Calculated properties

hexagonal close-packed argon, at a pressure of 2 GPa by GW (G0W0@r2SCAN) => computed direct band gap 13.44 eV [experiment: Ar (fcc, Fm-3m) at ambient pressure: band gap 14.2 eV]
CuYS$_{2}$ [P3m1, #156], lattice parameters set to YCuSe$_{2}$ values by TASK => computed direct band gap 2.691 eV
LiI [P-3m1], -1% uniaxial strain along [1-100] by rVV10 => computed direct band gap 3.765 eV [experiment: unstrained LiI (NaCl structure, Fm-3m): band gap 6.1 eV]
Al$_{4}$As$_{3}$Bi [Amm2, #38] by HSE06 => computed direct band gap 0.869 eV
Ga$_{3}$BN$_{2}$P$_{2}$ [P$\bar{4}$m2, #115] by HSE06 => computed direct band gap 0.988 eV, modulus of rigidity (Hill average) 100.7 GPa, E$_{Hill}$ 247.6 GPa, C$_{11}$ 308.1 GPa, C$_{12}$ 42.02 GPa, C$_{13}$ 107.1 GPa
chalcopyrite beryllium silicon nitride by mBJ => computed direct band gap 5.140 eV
TiSi$_{3}$C$_{4}$ [P3m1, #156], at a pressure of 2.5 GPa by HSE06 => computed direct band gap 2.171 eV
Ga$_{3}$In$_{2}$P$_{5}$ [R3m, #160] by PBEsol => computed direct band gap 0.781 eV [experiment: Ga0.6In0.4P (alloy, F-43m): band gap 1.85 eV (approximate; 30-35 nm film made by In ion implantation of GaP(111) and annealing)]
InMgTlCl$_{6}$ [P312, #149] by LDA => computed direct band gap 2.957 eV
TeSe$_{2}$ [C2, #5] by r2SCAN+D3(BJ) => computed direct band gap 0.904 eV
Sn$_{4}$HfS$_{10}$ [C2/m, #12] by GW (G0W0@r2SCAN) => computed direct band gap 2.290 eV
Al$_{2}$Ga$_{2}$B$_{3}$P$_{7}$ [I$\bar{4}$m2, #119] by r²SCAN => computed direct band gap 0.993 eV